Computed values

compound; space group; system; theory; remark; local magnetic moment on the Ag atom in charge state 0, within its PAW sphere [Bohr magnetons]; local magnetic moment on the Ag atom in charge state -1, within its PAW sphere [Bohr magnetons]
α-Al2O3; R-3c; Ag on Al's site; DFT (r2SCAN); the spin is unsure; 0.77; 0.48
α-Ga2O3; R-3c; Ag on Ga's site; DFT (r2SCAN); the spin is unsure; 0.76; 0.47